First-principles data

HfZrO4 (space group Pc), C on O's site, on the O site with 2 Hf + 2 Zr neighbours at a mean 2.19 Å, net spin 0 μB at charge +4 and 1 μB at charge +3, in a metastable form at charge +4 by r²SCAN (remark: it has rearranged away from the named sites; this method missed its lab check) -> ε(4+/3+) − Ev 1.63 eV, Ec − ε(4+/3+) 2.83 eV
HCO adsorbed at Ir(111) with 2.5 nm⁻² of pre-adsorbed Me-amd, 1.61 nm² cell, Me-amd: N,N'-dimethylacetamidinate by RPBE//rev-vdW-DF2 (remark: the same calculation in rev-vdW-DF2 missed its lab check on clean surfaces) -> ΔEf (vs. CH4(g), H2O(g), H2(g)) 1.83 eV
O_N centre near the interface of Al2O3-capped Al0.25Ga0.75N(0001), interface 1 (Al2O3 on Ga-polar Al0.25Ga0.75N(0001)), 3.6 Å into the Al0.25Ga0.75N by TASK (remark: one site in one model; shallow levels aren't counted) -> lowest-energy charge state with the Fermi level at the Al0.25Ga0.75N valence band edge 1 e, favored charge state under n-type-limit conditions, EF = EC of Al0.25Ga0.75N -1 e
amorphous HfOF2, reaction HfI* + 3 F* → Hf vacancy + HfF3I(g) at a top Hf atom (originally bonded to 6 F), 1.39 nm² cell by ωB97M-V//r2SCAN+rVV10 (remark: not checked against measurements; one site of one small amorphous model) -> energy required for desorption of the etch product 2.95 eV
electron-impact dissociative ionization of gaseous SnH3(hmds) to neutral SnH3 and a rearranged hmds⁺ cation, with 2 electrons leaving, hmds: bis(trimethylsilyl)amido by B2GP-PLYP-D3(BJ)//ωB97X-D3(BJ) (remark: not checked against measurements) -> 0 K thermochemical threshold energy 9.11 eV
ruthenium (Ru) (space group P63/mmc), decohesion at a (0001) layer of aluminum atoms substituting for ruthenium, Γ_Al = 5.26 nm⁻² (1 per 3 primitive 2D cells), cell charge q = 0, cut between atomic planes spaced by 2.13 Å, post-cleavage state with Al on the geometry-optimized surface by r²SCAN -> E_vac − EF (of the face with Al) 4.86 eV
W(110) with half a monolayer of O adsorbed at three-fold hollows in a (2×1) pattern, N atom (in C2H6N; bonded to 2 C, and to 2 W of the surface) of the adsorbed product of the step SiMe3(NMe2) → SiMe3* + NMe2*, surface concentration Γ = 0.88 nm⁻² by r2SCAN+rVV10 (remark: the product may have lower forms) -> shortest N–C bond 1.46 Å, largest bonded N–C distance 1.48 Å, d_min(N_ads–W_surf) 2.16 Å, N-W bond length to surface (max) 2.23 Å, Δz above the uppermost heavy atom of the adsorbate-free surface 0.7 Å
amorphous Ga-Zn oxide (Ga:Zn = 2:1), O atom (of a hydroxyl; neighbours Ga at 2.00 Å (which has 3 O), Zn at 2.07 Å (5 O), Zn at 2.23 Å (4 O); H at 0.986 Å; 0.99 Å from the defect) at interstitial H (charge -1; as a hydroxyl; nearest metals Zn at 2.4 Å, Ga at 2.4 Å, Ga at 2.4 Å, Zn at 2.5 Å and Ga at 2.6 Å) by r2SCAN ΔSCF (remark: a learned potential made the glass; metals trap two of the electrons; includes a lasting rearrangement of the glass; without the cell's charged background, about 0.2 eV higher per unit of positive charge) -> O 1s chemical shift in binding energy, referenced to the average of all O sites in the defect-free film 0.65 eV
c-boron arsenide, (C_As–H_i) defect complex, charge -1, C3v symmetry, local vibrational mode: the highest of 7 found about its light atoms, mainly a stretch of B-H by RPBE at r2SCAN's lattice (remark: further local modes may be missing; rough, as the stretch pulls hard on its neighbours) -> harmonic wavenumber for a supercell of 64 lattice sites with single-k-point sampling 1924 1/cm
single Pd vacancy on Si-terminated PdSi(011) (MnP type), lowest-energy termination, no surface reconstruction by RPBE (remark: not checked against measurements; its lowest form is Si vacancy plus Si on Pd's site; this ideal face wouldn't be stable in equilibrium) -> effective formation energy at 300 °C relative to the stoichiometric bulk crystal 0.25 eV
a free-standing (-201) film of 4 cation layers cut from θ (C2/m) Al2O3, indexed on a 11.8 × 2.9 × 5.6 Å cell, bare by r2SCAN+rVV10 (remark: not checked against measurements; the k-mesh can miss a band edge) -> mean electron affinity χ of the two faces, referenced to the bulk conduction band minimum 2.32 eV
the reaction N2H4* → NH2NH* + H* on Rh(111) precovered with 1.9 (MeCp) per nm², 1.57 nm² cell by harmonic transition-state theory on r2SCAN+rVV10//rev-vdW-DF2 (remark: the same calculation in rev-vdW-DF2 missed its lab check on clean surfaces' barriers; the slab's lower magnetic state isn't used) -> log10 of the rate constant of the forward reaction in s⁻¹ at 200 °C 6.2, log10 of the rate constant of the forward reaction in s⁻¹ at 300 °C 7.2, log10 of the rate constant of the forward reaction in s⁻¹ at 400 °C 7.9, log₁₀(k_−1/s⁻¹), reverse step, per site with θ = 1 for each reacting adsorbate, T = 300 °C 2.7
bare monoclinic HfO2(-111), B atom (bonded to 3 F, and to O of the surface) of intact adsorbed BF3, coverage 0.76 per nm² by r2SCAN ΔSCF on r2SCAN+rVV10 geometries (remark: not checked against measurements) -> B 1s core-level shift with respect to B bound to 3 F atoms in gaseous BF3 -3.66 eV, initial-state contribution to the B 1s core-level shift relative to B bonded to 3 F in gas-phase BF3 -1.11 eV, screening contribution to the B 1s binding energy shift with respect to B bound to 3 F atoms in gaseous BF3 -2.55 eV
the aqueous cleavage of the Si-N bond of Si(NH2)3-N(SiH3)2 (a cluster model of silicon nitride) by OH⁻ with N(CH3)4⁺, 3 further explicit waters, etchant at 1 mol/L, its parts already together, associative path by ωB97M-V/SMD//B3LYP-D4 (remark: this method missed its lab check; no saddle was found, so a constrained structure stands in for it) -> electronic energy ΔE of the second TS (rupture of the Si–N bond) measured from the separated reactants -20.2 kJ mol⁻¹
aqueous Si-N acid hydrolysis of Si(OH)3-NHSiH3 (SiN cluster model) with H3O⁺, no further explicit waters, etchant at 1 mol/L, associative path by ωB97M-V/SMD//B3LYP-D4 (remark: this method missed its lab check; with so few waters the barrier may be far off; ωB97M-V's Si-N barriers are far below those from measured etch rates) -> Gibbs free energy barrier at 25 °C (largest rise from the reactants or any preceding minimum) 52.8 kJ mol⁻¹, log₁₀(k_TST/s⁻¹) per bond (25 °C, [etchant] = 1 M) 3.5, log10 of the dilute-limit bimolecular TST rate constant per bond in M⁻¹ s⁻¹ at 25 °C 8.8
individual Ga atom on the (0001) surface of Ti by transition-state theory on RPBE with PBEsol's prefactor (remark: the same calculation in r2SCAN+rVV10 missed its lab check on barriers) -> hopping rate per path in the easiest direction at 25 °C 3.2e+10 s⁻¹, hopping rate per path in the easiest direction at 100 °C 8.1e+10 s⁻¹
one N2 molecule on free-standing monolayer 1H-MoS2 with a vacancy of one Mo and all its six S neighbours, chemisorbed by RPBE-D3(0) on r2SCAN+rVV10 geometries (remark: one such state, which may not be the lowest) -> magnitude of the largest atomic moment opposing the main one, in its PAW sphere 0.42 Bohr magnetons, magnitude of the largest atomic moment in its PAW sphere 0.45 Bohr magnetons
quartz (silica) (space group P3221), (C_Si–V_O) defect complex, net magnetization 0 μB (q = 0), 1 μB (q = -1), metastable geometry for q = 0 by r²SCAN (remark: it has rearranged away from the named sites) -> configuration coordinate displacement ΔQ for the 0/-1 transition 3.10 amu^½ Å, max. atomic displacement, 0/-1 0.33 Å
outward diffusion of C at the Si-terminated ZrSi2(021) surface, axes c < a < b, 1.6 C atoms/nm², from its most stable site up to 2.58 Å deep to that on the surface by rev-vdW-DF2 + harmonic transition-state theory (remark: not checked against measurements; a host atom moved far off its site) -> rate constant at 200 °C expressed as log₁₀(k/s⁻¹) 2.1, rate constant at 300 °C expressed as log₁₀(k/s⁻¹) 4.0, rate constant at 400 °C expressed as log₁₀(k/s⁻¹) 5.3
Si0.5Ge0.5(100)-(2×1), with one H on each dimer atom, S atom (in F3S; bonded to 3 F, and to Ge of the surface) of reacted SF4 (split into F3S (on Ge) and F (on Si)), coverage 0.82 per nm² by r2SCAN+rVV10 (remark: one random arrangement of the alloy; other products may be lower) -> shortest S–F bond 1.59 Å, largest bonded S–F distance 1.75 Å, bond length between adsorbate S and surface Ge 2.33 Å, Δz above the uppermost heavy atom of the adsorbate-free surface 2.3 Å
borosilicate glass (BSG) with 4 B atoms per 15 Si atoms (Si30B8O72 cell), one He atom, at one cell's bottleneck, in a ring of 8 Si, 2 B and 10 O atoms, centred 1.99 Å from the nearest atom of the undisturbed glass, closest contact He to O 2.23 Å by transition-state theory on r2SCAN+rVV10 (remark: not checked against measurements; the glass is a bond-switching model; uncertain by an order of magnitude or more; a real film may be far more permeable) -> log10 P at 25 °C for that cell (dilute-gas permeability P in mol/(m·s·Pa)) -19.6, log10 P at 200 °C for that cell (dilute-gas permeability P in mol/(m·s·Pa)) -17.2, log10 P at 400 °C for that cell (dilute-gas permeability P in mol/(m·s·Pa)) -15.9, log10 P at 900 °C for that cell (dilute-gas permeability P in mol/(m·s·Pa)) -14.7
P21/c monoclinic phase of ZrO2 with Ca dopants at 6.25% of cation sites and charge-neutralizing O vacancies at 3.12% of sites, film constrained in plane to the (001) net of the polar phase, biaxially strained by 0%, own lowest-energy orientation, alloy modeled by one Zr30Ca2O62 SQS by r2SCAN+rVV10 -> unit-cell volume per cation site 35.16 Å3, in-plane film stress, averaged over the two in-plane directions (tensile > 0) -1.9 GPa
amorphous phase of In-Ga-Zn-O with 4:1:1 cation stoichiometry, O atom (of a hydroxyl; neighbours In at 2.23 Å (which has 5 O), In at 2.24 Å (6 O), In at 2.27 Å (6 O); H at 0.987 Å; 0.99 Å from the defect) at two interstitial H from a split H2 (charge 0; as one H on metal and a hydroxyl; the metals nearest to either H are In at 1.8 Å, In at 2.6 Å, In at 2.6 Å, In at 2.6 Å and In at 2.7 Å) by HSE06 on r2SCAN geometries (remark: such values missed their lab check; a learned potential made the glass) -> ¹⁷O quadrupole coupling C_Q (eQV_zz/h) -4.64 MHz, EFG asymmetry parameter η 0.62
wurtzite aluminum nitride (space group P63mc), (B_Al–B_Al) defect complex, charge +1, spin 1/2, about C1 symmetry, nucleus: N with 1 B at 1.60 Å and 2 Al at 1.94 to 1.96 Å, with the most spin by HSE -> net p-electron spin within the atom's projector augmented-wave sphere 0.518 electrons
an extra Rh atom in amorphous GeO2, charge -1, Fermi level at mid-gap, mean over cells' lowest sites by PBEsol on r2SCAN geometries (remark: not checked against measurements; a learned potential made the glass) -> E_sol vs. bulk Rh 3.59 eV, solution energy relative to a free Rh atom -3.08 eV
Zn7MgSe8 (space group F-43m), Rh_Mg defect, ordered alloy by r2SCAN with HSE06 band edges (remark: a charge may not be stable) -> highest thermodynamically stable charge state 2 e
pentatitanium trisilicide (Ti5Si3) (space group P63/mcm), bound Cl–vacancy pair, with the vacancy on the Ti site,, energetically most favorable Ti site by PBEsol on rescaled r2SCAN geometries (remark: not checked against measurements; includes the vacancy's move to another kind of site; a site further from the vacancy may bind it more) -> log10 of the vacancy concentration per host atom required to trap 50% of the Cl at 100 °C -1.0, log10 of the vacancy concentration per host atom required to trap 50% of the Cl at 400 °C -1.2, log10 of the vacancy concentration per host atom required to trap 50% of the Cl at 800 °C -1.3
interstitial hydrogen in amorphous indium gallium zinc oxide (In:Ga:Zn = 1:3:2), simulation cell of 168 atoms, sample ID 2, Fermi level at the conduction band bottom, energies vs. ½H2 by DD-PBE0 (remark: a learned potential made the glass; not checked against measurements) -> minimum E_form over sites (q = -1, non-hydride structures omitted at q = -1) 0.06 eV
(2×1)-reconstructed Si(100) surface with each dimer capped by one NH2 and one H and all NH2 on the same side of the row, band of the symmetric Si-N stretch of NH bonded to two Si (mixed with the rock of CH3 bonded to Si; Si-C stretch of CH3 bonded to Si; one mode per cell) at the reacting site after the step N-H* + SiMe3(NMe2) → N-SiMe3* + HNMe2, cell area 1.2 nm² by rev-vdW-DF2 (remark: not checked against measurements; the product may have lower forms) -> infrared band strength per cell for out-of-plane polarisation 0.0 km/mol
reaction cyclo[C(CH2)CCHCHCH]* → cyclo[C(CH)CCHCHCH]* + H* on Si-terminated PtSi(011) (axes b < a < c) precovered with 15.8 Si per nm², surface cell area 1.58 nm² by RPBE//rev-vdW-DF2 (remark: not checked against measurements; the surface itself rearranges; the layer rearranges into a lower form than its reference; an adsorbed state may be short-lived; the search may have missed a lower arrangement of the layer) -> ΔrE for separately adsorbed species 0.46 eV
ferroelectric Pca2_1 ZrO2(001) film sandwiched between Mo(110) electrodes under short-circuit conditions, 8 cation layers in the film, Mo (bcc, Im-3m) strained to the film's in-plane lattice, sharp-interface monodomain model, P defined with respect to cubic fluorite by PBEsol with a finer k-mesh on r2SCAN+rVV10 geometries (remark: the same calculation in HSE06 missed its lab check) -> n-type Schottky barrier with polarisation pointing towards the interface 1.18 eV
gaseous Ru(tBu-dad), name: (1,4-di-tert-butyl-1,4-diazabutadiene)ruthenium by G0W0@ωB97X-D3(BJ)//ωB97X-D3(BJ) (remark: not checked against measurements; a ground state's spin is unsure) -> ionization energy of occupied level 7, counted from the highest, degenerate levels grouped 7.8 eV, ionization energy of occupied level 8, counted from the highest, degenerate levels grouped 8.5 eV, ionization energy of occupied level 9, counted from the highest, degenerate levels grouped 9.9 eV, ionization energy of occupied level 10, counted from the highest, degenerate levels grouped 10.5 eV, ionization energy of occupied level 11, counted from the highest, degenerate levels grouped 10.7 eV, ionization energy of occupied level 12, counted from the highest, degenerate levels grouped 10.9 eV